[revPBE] TiCoCu₂ (110) surface (space group Pmmm), 4.3 Å thick (remark: doubtful: it includes the strain energy of another functional's geometry): surface energy per unit area = 1.8 J/m^2
[EAM (force field)] alpha-Fe (110) surface, 8.0 Å thick: surface energy per unit area = 1.7 J/m^2 [experiment: Fe (δ, Im-3m): mean surface energy 1.91 J/m² (at melting point, in argon, zero creep)]
[DFT-PBE] WMoSi₄ (110) surface (space group Cmme), 7.9 Å thick: surface energy per unit area = 2.4 J/m^2
[rigid-ion Morse (force field)] Sc₂O₃ (0001) surface (space group R3̄c), 9.6 Å thick: surface energy per unit area = 3.1 J/m^2
[AM05] FeGa₃ (001) surface (space group P4₂/mnm), 9.8 Å thick (remark: doubtful: it includes the strain energy of another functional's geometry): surface energy per unit area = 2.0 J/m^2
[DFT-PBE] MnP-type PtGe (space group Pnma), (100) surface, 8.7 Å film: surface energy per unit area = 1.3 J/m^2
[CHGNet 0.3.0 (machine-learned potential)] Li2PdO2 (space group Immm), (010) surface, 3.8 Å film: surface energy per unit area = 0.4 J/m^2
[DFT-PBE] VTaC2 (space group P4/mmm), (110) surface, 8.6 Å film: surface energy per unit area = 1.4 J/m^2
[DFT-PBEsol] InAlN₂ (100) surface (space group Pna2₁), 11.4 Å thick: surface energy per unit area = 1.8 J/m^2
[PET-OMAD-S (machine-learned potential)] ZrSiC₂ (112̄0) surface (space group P6₃mc), 8.2 Å thick (remark: doubtful: the cells may differ in a second way, such as a distortion that only some of them made, so their differences needn't come from the stated change): surface energy per unit area = 1.1 J/m^2
[PET-OMAD-S (machine-learned potential)] chalcopyrite CuGaSe₂ (110) surface, 7.8 Å thick: surface energy per unit area = 0.4 J/m^2
[PBE+D4] InGaAsSb (112̄0) surface (space group P3m1), 8.7 Å thick (remark: doubtful: it includes the strain energy of another functional's geometry): surface energy per unit area = 0.6 J/m^2
[PET-OMAD-S (machine-learned potential)] SiGeO4 (space group Cmmm), (010) surface, 6.2 Å film: surface energy per unit area = 0.9 J/m^2
[DFT-PBEsol] OsRuAl₄ (110) surface (space group C2/m), 8.8 Å thick: surface energy per unit area = 2.5 J/m^2
[DFT-PBE] Cu₄TiS₄ (001) surface (space group I4̄2m), 21.4 Å thick: surface energy per unit area = 0.3 J/m^2
[DFT-PBEsol] NiCuAl (100) surface (space group I4mm), 4.4 Å thick: surface energy per unit area = 2.2 J/m^2
[r2SCAN+D3(BJ)-ATM] SrCaZn₄P₄ (010) surface (space group C2/m), 8.0 Å thick: surface energy per unit area = 0.9 J/m^2
[DFT-PBEsol] HgZnSe₂ (112̄0) surface (space group P3m1), 4.1 Å thick: surface energy per unit area = 0.2 J/m^2
[DFT (LDA)] matlockite-type BaFCl (100) surface, 8.9 Å thick (remark: doubtful: it includes the strain energy of another functional's geometry): surface energy per unit area = 0.5 J/m^2
[DFT-PBE] W₆C₅ (010) surface (space group C2/m), 9.1 Å thick (remark: doubtful: it includes the strain energy of another functional's geometry): surface energy per unit area = 2.8 J/m^2
[DFT-PBE] Ag2O3 (space group Fdd2), (010) surface, 9.6 Å film (remark: doubtful: it includes the strain energy of another functional's geometry): surface energy per unit area = 1.0 J/m^2
[PET-MAD-S 1.6 (machine-learned potential)] WAs2 (space group C2/m), (110) surface, 12.4 Å film: surface energy per unit area = 1.2 J/m^2
[BLYP] FeB-type TiSi (space group Pnma), (100) surface, 12.9 Å film: surface energy per unit area = 1.8 J/m^2
[DFT-r2SCAN] HfZr₂CN₂ (101̄0) surface (space group P3̄m1), 8.4 Å thick (remark: doubtful: it includes the strain energy of another functional's geometry): surface energy per unit area = 2.8 J/m^2